Simulation summary

Formula  Symmetry  Case  Theory  Remark  Shortest interatomic distance d(W–W) at the highest stress for pairs that were neighbours before straining [Å]  Largest separation of initially neighboring tungsten atoms at the highest stress reached [Å]
W  Pm-3n  A15-type structure, tensile axis [110], uniaxial stress state  r2SCAN  past the first instability in r2SCAN  2.45  3.29